free-standing monolayer 1T-PtSe2 with one Pt vacancy and one adsorbed Mg atom by r²SCAN+rVV10 (remark: this method missed its lab check; may not be converged) => energy relative to the free atom (at the transition state for passing through) -1.31 eV, energy relative to bulk Mg (at the transition state for passing through) 0.51 eV, energy relative to an adatom on the pristine sheet (at the transition state for passing through) -0.33 eV
one F atom on free-standing graphene with a six-atom hole (one ring) whose 6 rim atoms each carry one F by rev-vdW-DF2 on r²SCAN+rVV10 geometries (remark: r2SCAN+rVV10 missed the one such barrier measured; changing places with one of the sheet's atoms may be far easier; changing places with one of the sheet's atoms is probably far easier; partly strain, at r2SCAN+rVV10's lattice constant) => energy relative to the free atom (at the transition state for passing through) -0.28 eV, energy relative to ½ F2 (at the transition state for passing through) 0.90 eV, energy relative to an adatom on the pristine sheet (at the transition state for passing through) 1.61 eV
single Zr atom on freestanding 1T-PtS2 monolayer with one S vacancy in the top S layer by RPBE on r²SCAN+rVV10 geometries (remark: the same calculation in r2SCAN+rVV10 missed its lab check) => energy relative to the free atom (at the transition state for passing through) -3.76 eV, energy relative to an adatom on the pristine sheet (at the transition state for passing through) 1.06 eV
one Cl guest atom on free-standing monolayer h-BN containing a four-atom pore (one N site and its three neighbours) with 6 rim O substituents by r²SCAN+rVV10 (remark: not checked against measurements; roughly relaxed, and needn't be a minimum or a saddle) => energy relative to the free atom (held at the neck of the widest channel) 0.90 eV
one O atom on free-standing graphene with a four-atom hole (one C and its three neighbours) whose 6 rim atoms each carry one H by HSE06-D3(BJ) on r²SCAN+rVV10 geometries (remark: r2SCAN+rVV10 missed the one such barrier measured; partly strain, at r2SCAN+rVV10's lattice constant) => energy relative to the free atom (at the transition state for passing through) -1.45 eV, energy relative to ½ O2 (at the transition state for passing through) 1.22 eV, energy relative to an adatom on the pristine sheet (at the transition state for passing through) 0.15 eV
one S atom on free-standing monolayer 1H-MoS2 with O in place of one S of the upper face by RPBE-D3(0) on r²SCAN+rVV10 geometries (remark: r2SCAN+rVV10 missed the one such barrier measured; bonds of the sheet break open; the guest pulls one of the sheet's atoms from its place; changing places with one of the sheet's atoms may be far easier; partly strain, at r2SCAN+rVV10's lattice constant) => energy relative to the free atom (at the transition state for passing through) 3.07 eV, energy relative to an adatom on the pristine sheet (at the transition state for passing through) 5.11 eV
lone Ti atom on a substrate-free pristine 1H-MoSe2 single layer by HSE06+rVV10 on r²SCAN+rVV10 geometries (remark: the same calculation in r2SCAN+rVV10 missed its lab check; the saddle is unconfirmed; the highest hop lies on one face, not in the crossing) => energy relative to the free atom (at the transition state for passing through) -1.15 eV